1. Bi in place of Ge or Si at the interface of NiSi0.5Ge0.5(010) on Si0.5Ge0.5(001), 1.62×10¹⁴ per cm²: r²SCAN (remark: an idealized interface; this method failed its lab check) shift of the electron barrier (doped less clean) -0.16 eV
2. Pt(001)/GaAs(001) interface with O on the As site, incorporated dose: 0.78x10^14 at/cm2: r²SCAN (remark: an idealized interface; this method failed its lab check on Si and Ge) shift of the electron barrier (doped less clean) -0.11 eV
3. palladium contact on GaN, Pd(001)/GaN(0001), with germanium on the gallium site at the interface, incorporated dose: 0.71x10^14 at/cm2: r²SCAN (remark: an idealized interface; this method failed its lab check on Si and Ge) shift of the electron barrier (doped less clean) -0.04 eV
4. Mg in place of Ga at the interface of Pt(001) on GaAs(001), 1.56×10¹⁴ per cm²: HSE06 (remark: a coarse k-mesh; an idealized interface; the same calculation in r2SCAN failed its lab check on Si and Ge) shift of the electron barrier (doped less clean) 0.43 eV